Simulation summary

crystal, symmetry, system, expt., functional, result
Al4SbAs3, P-43m, -, -, WC, electron band mass 0.12 m0
θ-Al2O3, C2/m, "(001) surface, 5.5 Å film", Al2O3 (phase not stated): electron affinity = 1.92 eV, LDA, conduction band minimum below the vacuum level 4.03 eV
GeSiO4, P21/c, -, -, PBEsol, static ε_r 12.6
tetragonal LaSbTe, P4/nmm, -, -, PBEsol, average volume per atom 30.0 A^3/atom